HSE06 hybrid DFT predicts that cubic perovskite Cl<sub>3</sub>KMn (-2% biaxial strain in the (111) plane) has a theoretical energy gap of 5.42 eV. HSE06 hybrid DFT gives AsW (space group Cmcm, no. 63) (+3% biaxial strain in the (001) plane) a theoretical energy gap of 0.00 eV. r2SCAN meta-GGA predicts that BaGe<sub>3</sub>O<sub>4</sub> (space group P-62c, no. 190) (+1.6% biaxial strain in the (10-10) plane) has an electron band mass of 0.52 m0. DFT-LDA gives Hg<sub>4</sub>Se<sub>5</sub>Sn<sub>4</sub>Te<sub>3</sub> (space group Cmm2, no. 35) a DOS near E<sub>F</sub> (about ±0.4 eV) of 0.173 states/eV per atom. optB88-vdW gives hexagonal SeZn an electron band mass of 0.09 m0. When SeZn (zincblende, F-43m) is measured, the electron mass is 0.14 m_e. GGA-PBEsol gives Al<sub>8</sub>IrNi<sub>2</sub>PtRh<sub>4</sub> (space group Imm2, no. 44) (-1.5% uniaxial strain along [001]) an average volume per atom of 13.1 Å³/atom. GGA-PBEsol predicts that Ba<sub>2</sub>FeH<sub>6</sub> (space group Fm-3m, no. 225) has a compression modulus of 47 GPa. GGA-PBEsol predicts that InLa<sub>2</sub>Pt<sub>4</sub>Si<sub>3</sub> (space group P-4m2, no. 115) (+1% biaxial strain in the (001) plane) has an average volume per atom of 19.1 Å³/atom. SevenNet-l3i5 (machine-learned potential) predicts that CuPdSn<sub>6</sub> (space group R-3, no. 148) (on the lattice of CuAuSn6) has a C44 of 7.09 GPa, a Poisson's ratio (Voigt–Reuss–Hill average) of 0.434, a polycrystalline longitudinal elastic wave velocity v<sub>l</sub> of 2.758 km s⁻¹, a transverse acoustic velocity v<sub>T</sub> in polycrystalline form of 0.940 km s⁻¹ and a Debye temperature from elastic constants of 108.4 K. r2SCAN meta-GGA predicts that BiCdSc (space group P4/nmm, no. 129) has a density ρ of 7.658 g/cm³, a ⟨d<sub>NN</sub>⟩ of 3.009 Å, a unit-cell parameter a of 4.794 Å, a c-axis length of 6.913 Å and a mean bond length between the Cd site and its 9 nearest neighbours of 3.231 Å. HSE06 hybrid DFT gives Sc3BiO7 (space group Cmcm) (on the lattice of Y3BiO7) a theoretical minimum direct band gap of 2.710 eV. PET-OMat-S (machine-learned potential) predicts that Zr4CoNi (space group I422) has an E<sub>form</sub> of -0.29 eV/atom.